Calculated properties

When Ag1 Co3 Cu2 Sn2 in No. 25 is calculated with PBEsol, the mean bond length at the Ag site for 12-fold coordination is 2.744 angstrom.